Computed values

At the CHGNet 0.3.0+D3(BJ) (machine-learned potential) level, C20H14F4O4 (P-1, triclinic) (remark: doubtful: it relaxed to a cell whose proportions differ from the given one's by over 8%; without LO-TO splitting) shows a highest zone-center phonon of 3356 cm⁻¹.
At the DFT (PBEsol) level, W2AuAl (I4/mmm, tetragonal) (remark: without LO-TO splitting) shows a highest zone-center phonon of 286 cm⁻¹.